DFT results

LDA predicts that neutral N at an interstitial site in Cu2RhSe4 (P2/m) (vs. pure elements, 28 atoms/cell) (remark: doubtful: it includes the strain energy of another functional's geometry) has a ΔEf of 1.9 eV.
r²SCAN predicts that neutral C at an interstitial site in Sr2MgIn7 (P-4m2) (vs. pure elements, 30 atoms/cell) has a ΔEf of 3.3 eV.